{"compound": "MgHg2ZnSe4", "space_group": "I-42m", "method": "LDA", "energy of mixing from Hg3ZnSe4 and Mg3ZnSe4 in the I-42m structure [meV/atom]": 6.262}